Simulation summary

neodymium silver germanide (NdAg2Ge2) [#139], (101) slab, top layer a half layer of Nd, then Ag
functional: r2SCAN
displacement of surface neodymium atoms away from the middle of the slab: -0.42 Å

tetragonal CrB, (001) slab, top layer Cr, then B
functional: r2SCAN
displacement of surface chromium atoms away from the middle of the slab: -0.01 Å

manganese iron boride (MnFe2B4) [#71], (112) slab, top layer B, then FeB
functional: r2SCAN
displacement of surface boron atoms away from the middle of the slab: -0.06 Å

Zn2In2O5 [R3m], (11-20) surface, ending in Zn2In2O5 over Zn2In2O5
functional: r2SCAN
displacement of surface zinc atoms away from the middle of the slab: -0.35 Å

InLaTeO6 [#149], (11-22) slab, top layer O, then O
functional: r2SCAN
displacement of surface oxygen atoms away from the middle of the slab: -0.10 Å

hafnium zirconium carbide (Hf4ZrC4) [#87], (101) slab, top layer Hf, then C and Hf
functional: r2SCAN
displacement of surface hafnium atoms away from the middle of the slab: -0.16 Å

ytterbium cobalt carbide (YbCoC2) [#38], (100) slab, top layer a half layer of Yb, then CoC2
functional: r2SCAN
displacement of surface ytterbium atoms away from the middle of the slab: -0.22 Å

RbCON4H [#2], (010) slab, top layer Rb, then O
functional: r2SCAN
displacement of surface rubidium atoms away from the middle of the slab: -0.23 Å

TiRh4In3 [I4/mmm], (101) surface, ending in half a plane of In over Rh
functional: r2SCAN
displacement of surface indium atoms away from the middle of the slab: 0.03 Å

Nb3Au2 [I4/mmm], (101) surface, ending in half a plane of Nb over Au, Nb and Nb
functional: r2SCAN
displacement of surface niobium atoms away from the middle of the slab: -0.26 Å

calcium bismuth oxide (Ca5Bi3O) [#140], (101) slab, top layer a half layer of Ca, then Bi
functional: r²SCAN+rVV10
displacement of surface calcium atoms away from the middle of the slab: -0.39 Å

PrRu2P2 [I4/mmm], (101) surface, ending in P over Ru
functional: r2SCAN
displacement of surface phosphorus atoms away from the middle of the slab: -0.04 Å

yttrium germanide (YGe2) [#65], (010) slab, top layer Ge, then Y, Ge and Ge
functional: r2SCAN
displacement of surface germanium atoms away from the middle of the slab: 0.00 Å

lithium iridium boride (LiIrB) [#70], (001) slab, top layer a half layer of Li, then Ir
functional: r2SCAN
displacement of surface lithium atoms away from the middle of the slab: -0.32 Å

CsN3O4 [#29], (110) slab, top layer Cs, then O and Cs
functional: r2SCAN
displacement of surface cesium atoms away from the middle of the slab: -0.29 Å

monoclinic Li2MnS2O8, (011) slab, top layer O, then Li, O, S and O
functional: r²SCAN+U
displacement of surface oxygen atoms away from the middle of the slab: -0.19 Å